Simulation summary

α-Al$_2$O$_3$(0001) bearing 5.1 terminal OH and 5.1 bridging OH per nm² (hydroxylated), reaction O-H* + AlCl3 → O-AlCl2* + HCl (first ligand exchange), cell area 1.37 nm²
functional: r²SCAN+rVV10
remark: includes a rearrangement of the surface; other bonds change too
ZPE correction to the pre-reaction adsorption energy: 0.10 eV